Simulation summary

compound  case  method  remark  binding energy (positive if bound) relative to interstitial H 4.3 Å into the amorphous Si3N4 (Fermi level at the VBM of Si) [eV]
N-vacancy center plus extra H in the near-interface region of the Si₃N₄/Si(001) structure  depth in a-Si₃N₄ = 2.1 Å, relative to interface 1  r2SCAN  one site in one model; a lower state of another sort isn't counted; includes a wider rearrangement of the stack; the defect moves or rebonds away from this site; not checked against measurements  2.15